Simulation summary

Calculations on a (10-10) film of Y3Rh2Au3 (about 12 Å thick (on the ordered crystal's own axes), with Pd for the outermost Rh) with HISS (remark: doubtful) yield a near-Fermi-level density of states (DOS, window half-width ≈ 0.2 eV) of 0.468 states/eV per atom.
Calculations on Zn at the In position (Zn_In) in antiperovskite InSc₃N (site fraction 1/7) with r2SCAN meta-GGA yield a near-Fermi-level density of states (DOS, window half-width ≈ 0.4 eV) of 0.432 states/eV per atom.
With r2SCAN meta-GGA, we obtain for the (10-11) surface of Rh4Cu (space group R-3m) (9.2 Å film) (remark: doubtful) a near-Fermi-level density of states (DOS, window half-width ≈ 0.2 eV) of 1.387 states/eV per atom.
With PET-MAD-S 1.6 (machine-learned potential), we obtain for InKH (space group R-3m, no. 166) a bulk modulus of 20 GPa.
With DFT-LDA, we obtain for a neutral N interstitial in CrAl7 (space group Fm-3m) (32-atom cell) (remark: doubtful) a total spin moment m_s of the cell of 10.65 Bohr magnetons.
Calculations on AlZrSc₂C (space group P4/mmm, no. 123) with DFT (PBEsol) yield an elastic modulus C33 of 302.0 GPa, an elastic modulus C44 of 82.58 GPa, a ν_VRH of 0.189, a longitudinal wave velocity of the polycrystalline aggregate of 7.725 km s⁻¹, a transverse sound velocity v_t of the polycrystalline aggregate of 4.783 km s⁻¹ and a θ_D from elastic constants of 601.3 K.
With r2SCAN+SOC, we obtain for the (11-20) surface of In5Te2SeS2 (space group R-3m) (6.2 Å film) an E_vac − E_F of 4.70 eV.
With SevenNet-0 (machine-learned potential), we obtain for I substituting for S in TiS (space group P-6m2) (1 in 27) a substitutional energy of 3.15 eV.
With PET-OMat-S (machine-learned potential), we obtain for AlNiRh₂ (space group Fm-3m, no. 225) a G_H of 69.21 GPa, an E_Hill of 186.4 GPa, an elastic modulus C11 of 237.2 GPa, an elastic modulus C12 of 185.6 GPa, an elastic modulus C44 of 130.6 GPa and a ν_VRH of 0.347.
Calculations on GaTiO₃ (space group R3c, no. 161) with optB88-vdW yield a net spin moment of 0.20 μB/atom.
Calculations on Sb at the Se position (Sb_Se) (3-fold site) in Se₂Cl (space group C2/m, no. 12) (site fraction 1/24) with HSE06+D3(BJ) (remark: doubtful: it includes the strain energy of another functional's geometry) yield a substitutional energy of -0.36 eV.
With DFT-LDA, we obtain for Sb at the Se position (Sb_Se) in cadmium(II) selenide (CdSe) (space group Fm-3m, no. 225) (site fraction 1/27) (remark: doubtful: it includes the strain energy of another functional's geometry) a substitutional energy of 1.56 eV.
Calculations on Te at the P position (Te_P) (site 2 of 3) in AuPd₃La₂P₄ (space group C222, no. 21) (site fraction 1/12) with DFT (PBEsol) yield a near-Fermi-level density of states (DOS, window half-width ≈ 0.4 eV) of 0.371 states/eV per atom.
With optB88-vdW, we obtain for SrO₃ (space group Aea2, no. 41) a theoretical E_gap of 2.55 eV.
Experimentally, CaGeO3 (perovskite, Pnma) has a density of 5.17 g/cm³. Calculations on calcium metagermanate (CaGeO₃) (space group R-3, no. 148) with r2SCAN meta-GGA yield an a-axis lattice constant of 5.159 Å, a lattice parameter c of 15.18 Å, a density of 4.577 g/cm3, a mean NN distance of 1.967 Å and a minimum interatomic distance of 1.895 Å.
Calculations on neutral antisite As on the In sublattice (As_In) (site 5 of 7) in ordered In₀.₈₇₅Ga₀.₁₂₅As₀.₆₂₅Sb₀.₃₇₅ (space group R3m, no. 160) (48-atom simulation cell, with respect to the elemental phases) with r2SCAN meta-GGA yield an energy of formation of 2.10 eV.